{"compound": "SiH2I2 adsorbed on the Ni/Si-terminated (111) surface of NiSi at an acetylacetonate precoverage of 1.9 nm⁻²", "system": "1.54 nm² cell, acac: acetylacetonate", "method": "rev-vdW-DF2", "longest I-Si bond length in the adsorbate [Å]": 2.48, "d_Si–H of the adsorbed species [Å]": 1.48}